Simulation summary

Ge5Si in Imm2, +1.5% biaxial strain in the (001) plane by r2SCAN meta-GGA => longest distance from Si to its first shell of neighbours 2.431 Å, strain normal to the (001) plane -1.048 %
ordered Ge0.125Si0.875 in Pm, #6 by PET-OMat-S (machine-learned potential) => volume 20.8 Å³/atom
Cu2SnHfO4 in Cm by r2SCAN+rVV10 => calculated band gap 0.00 eV
MoTe2, sheet by PW91 => lowest optical phonon at the zone centre (negative if imaginary) 113.8 cm⁻¹
Ca1 I1 P1 Sr1 in Pmm2, #25 by GW (G0W0@PBE) => calculated smallest direct gap 2.133 eV
cubic SrSnO3, -1% uniaxial strain along [111] by TPSS => mean electron mass 0.20 m_e
Ga1 In1 S6 Sc2 in Cm, #8 by DFT (PBEsol) => mean distance from the S site to its first shell of neighbours 2.610 Å
Eu1 S1 Se1 Tl1 in R3m, #160 by MACE-MPA-0 (machine-learned potential) (remark: without LO-TO splitting) => top optical phonon 177 cm-1